fluorinated α-Al2O3(0001) with 10.2×10¹⁴ F/cm², reaction Al(acac)* + F* + Hacac(g) → Al(acac)2* + HF(g) at a top Al atom (originally bonded to 3 F and 3 O), rebuilt surface structure, A_cell = 1.37 nm² by r2SCAN+rVV10 (remark: not checked against measurements; crowded by its periodic images; the starting site has a lower form; the surface has many rebuilt forms, and lower ones may exist) => reaction energy of the ligand's uptake -0.57 eV
(100) HfF4, reaction Hf(acac)* + F* + Hacac(g) → Hf(acac)2* + HF(g) at a top Hf atom (originally bonded to 6 F), 1.52 nm^2 surface supercell by RPBE//r2SCAN+rVV10 (remark: not checked against measurements; a state may be metastable) => reaction energy of the ligand's uptake 1.10 eV
clean (0001) face of hexagonal-phase La2O3, reaction LaCl3* + PEt3(g) → LaCl3(PEt3)* at a top La atom (originally bonded to 6 O), 1.20 nm^2 surface supercell by ωB97M-V//r2SCAN+rVV10 (remark: not checked against measurements; a state may be metastable) => reaction energy of the ligand's uptake -0.61 eV
(01-12) InF3, reaction In* + TMEDA(g) → In(TMEDA)* (TMEDA = tetramethylethylenediamine) at a top In atom (originally bonded to 6 F), 1.17 nm^2 surface supercell by ωB97M-V//r2SCAN+rVV10 (remark: not checked against measurements) => reaction energy of the ligand's uptake -2.24 eV